DFT results

| Compound | Symmetry | System | Functional | Remark | Result |
|---|---|---|---|---|---|
| tetragonal Pt$_2$ZnGa$_2$(1 0 0) surface | #127 | film 6.9 angstroms in thickness | HSE06 | - | electronic DOS in a window of about ±0.2 eV centered on the Fermi energy 0.233 states/eV per atom |
| tetragonal Ta$_3$VW$_4$(1 1 0) surface | #123 | film 11.2 angstroms in thickness | PBEsol | doubtful | electronic DOS in a window of about ±0.2 eV centered on the Fermi energy 0.862 states/eV per atom |
| tetragonal Ag$_8$In(1 0 0) surface | #139 | film 13.0 angstroms in thickness | r²SCAN+D3(BJ)-ATM | - | electronic DOS in a window of about ±0.2 eV centered on the Fermi energy 0.286 states/eV per atom |
| BaMg2AgSi | I4mm | - | PBEsol | - | electronic DOS in a window of about ±0.2 eV centered on the Fermi energy 0.440 states/eV per atom; arithmetic mean of the Voigt and Reuss shear moduli 26.99 GPa; modulus of elasticity (Hill average) 68.25 GPa; C$_{11}$ 89.56 GPa; C$_{12}$ 19.98 GPa; C$_{13}$ 35.78 GPa |
| hexagonal TiAuAl(11-20) surface | #187 | film 6.5 angstroms in thickness | HSE06 | - | electronic DOS in a window of about ±0.2 eV centered on the Fermi energy 0.592 states/eV per atom |
| rhombohedral Ir$_3$Sn$_4$(10-11) surface | #166 | film 7.1 angstroms in thickness | rev-vdW-DF2 | doubtful | electronic DOS in a window of about ±0.2 eV centered on the Fermi energy 0.459 states/eV per atom |
| orthorhombic HfNiGe$_2$ | #31 | - | PBEsol | - | electronic DOS in a window of about ±0.2 eV centered on the Fermi energy 0.388 states/eV per atom |
| tetragonal RuIrO$_4$(1 1 0) surface | #109 | film 8.9 angstroms in thickness | r²SCAN | - | electronic DOS in a window of about ±0.2 eV centered on the Fermi energy 0.725 states/eV per atom |